Simulation summary

Formula, Space group, Case, Theory, Remark, γ_surf [J m⁻²]
ClO3ScSr2(100) surface, P4/nmm, 4.1 Å thick film, MACE-MPA-0 (machine-learned potential), -, 0.56
Ni4Zn(100) surface, I4/m, 8.3 Å thick film, HSE06, doubtful: it includes the strain energy of another functional's geometry, 1.50
CaPtAl, Pnma, "(100) surface, 14.2 Å film", HSEsol, doubtful: it includes the strain energy of another functional's geometry, 1.33
Li2Ba2ThS5, C2/m, "(100) surface, 12.0 Å film", r2SCAN, -, 0.54
Pd8Al, I4/mmm, "(001) surface, 3.9 Å film", HSE06, doubtful: it includes the strain energy of another functional's geometry, 1.52
HT-GePtTi(001) surface, -, 11.2 Å thick film, PBEsol, -, 2.18
BIr2Zn2(100) surface, P4/mbm, 5.7 Å thick film, LDA, doubtful: it includes the strain energy of another functional's geometry, 3.05
Al2Ga3InP6(100) surface, C2, 17.6 Å thick film, PBEsol+D3(BJ), doubtful: it includes the strain energy of another functional's geometry, 1.24
BiClO2Pb(110) surface, Cmcm, 5.1 Å thick film, HSE06, -, 0.28
CaPb(110) surface, P4/mmm, 12.6 Å thick film, LDA, doubtful: it includes the strain energy of another functional's geometry, 0.66
BiIn3S6(010) surface, P21/m, 7.7 Å thick film, r2SCAN+SOC, doubtful: it includes the strain energy of another functional's geometry, 0.41
Mg2Rh2Si(100) surface, P4/mbm, 9.1 Å thick film, r2SCAN, -, 1.94
CaFeMnSi2(100) surface, I-4m2, 7.7 Å thick film, HSE06, doubtful: it includes the strain energy of another functional's geometry, 1.24
Ca2Ga3Al, Cm, "(010) surface, 6.7 Å film", PET-OMAD-S (machine-learned potential), -, 0.88
CLa3Sb(10-10) surface, P63/mmc, 6.0 Å thick film, r2SCAN+SOC, -, 0.58
IrCoGe2, P4/mmm, "(110) surface, 4.1 Å film", PBEsol, -, 1.08
rutile GeO2, P42/mnm, "(100) surface, 6.6 Å film", PBEsol, -, 1.05
Co4Sc5Sn(110) surface, P4/mmm, 8.7 Å thick film, HSE06, doubtful: it includes the strain energy of another functional's geometry, 1.54
As4BeSn2Zn(100) surface, I-4, 11.4 Å thick film, LDA, doubtful: it includes the strain energy of another functional's geometry, 0.96
L21 Cu2HoIn(110) surface, -, 9.2 Å thick film, PBEsol, -, 1.15
C2HfNTi2(110) surface, I4mm, 8.8 Å thick film, LDA, doubtful: it includes the strain energy of another functional's geometry, 1.74
O2Pb(100) surface, Pnma, 16.3 Å thick film, PBEsol, -, 0.55
OSc2(101) surface, I41/amd, 11.9 Å thick film, vdW-DF-cx, doubtful: it includes the strain energy of another functional's geometry, 1.96
AuBi2Pd3Sb6(0001) surface, R-3, 3.7 Å thick film, HSE06, doubtful: it includes the strain energy of another functional's geometry, 0.40